Simulation summary

DFT-HSE06 predicts that a niobium substitutional on zirconium complexed with an yttrium substitutional on zirconium (Nb(Zr)–Y(Zr)) in monoclinic ZrO2 [P2_1/c, monoclinic] (charge -1, spin 1/2, about C1 symmetry, nucleus: Y with 7 O at 2.18 to 2.37 Å, part of the defect, 3.33 Å from the atom with the most spin) (remark: hardly checked against measurements for such a metal; the isotropic part lacks core polarization) has a smallest-magnitude principal component of A(⁸⁹Y) of -1.37 MHz, a ⁸⁹Y principal hyperfine coupling constant (intermediate in magnitude) of -1.48 MHz and a largest-magnitude principal value of the ⁸⁹Y hyperfine tensor of -1.94 MHz.

DFT-HSE06 gives a nitrogen substitutional on oxygen complexed with an yttrium monovacancy (N(O)–V(Y)) in cubic Y2O3 [Ia-3, cubic] (charge +1, spin 1/2, on the Y site with 6 O at a mean 2.28 Å, about C1 symmetry, nucleus: Y with 6 O at 2.22 to 2.44 Å and 1 N at 2.94 Å, 2.94 Å from the atom with the most spin) (remark: the isotropic part lacks core polarization) a smallest-magnitude principal component of A(⁸⁹Y) of 0.95 MHz, a ⁸⁹Y principal hyperfine coupling constant (intermediate in magnitude) of 1.74 MHz and a largest-magnitude principal value of the ⁸⁹Y hyperfine tensor of 2.10 MHz.

DFT-HSE06 gives B on Al's site next to Y on Al's site in wurtzite AlN [P63mc] (charge +1, spin 1/2, about Cs symmetry, nucleus: Y with 5 N at 2.15 to 2.96 Å, part of the defect, 2.96 Å from the atom with the most spin) (remark: the isotropic part lacks core polarization) a smallest-magnitude principal component of A(⁸⁹Y) of 0.28 MHz, a ⁸⁹Y principal hyperfine coupling constant (intermediate in magnitude) of 1.65 MHz and a largest-magnitude principal value of the ⁸⁹Y hyperfine tensor of 1.70 MHz.

DFT-HSE06 gives a lanthanum substitutional on zirconium complexed with an yttrium substitutional on zirconium (La(Zr)–Y(Zr)) in zircon-type ZrSiO4 (charge 0, spin 1, about C1 symmetry, nucleus: Y with 8 O at 2.20 to 2.62 Å, part of the defect, 6.04 Å from the atom with the most spin) (remark: the defect's images may have set the spin's place; the isotropic part lacks core polarization) a smallest-magnitude principal component of A(⁸⁹Y) of 2.52 MHz, a ⁸⁹Y principal hyperfine coupling constant (intermediate in magnitude) of 4.87 MHz and a largest-magnitude principal value of the ⁸⁹Y hyperfine tensor of 5.57 MHz.